{"formula": "AlAs2In3Sb2", "sg": "P3m1, no. 156", "case": "-2% uniaxial strain parallel to [0001]", "xc": "HSE06", "computed band gap [eV]": 0.00}
{"formula": "C4PtSi4Sn", "sg": "P3m1, no. 156", "case": "(11-20) in-plane biaxial strain of +1.5%", "xc": "PBEsol", "computed band gap [eV]": 0.00}